Computed values

1. Y8Ge5S (space group I-4): r2SCAN meta-GGA mean Bader charge on yttrium atoms 1.58 e, mean Bader charge on germanium atoms -2.20 e, mean Bader charge on sulfur atoms -1.63 e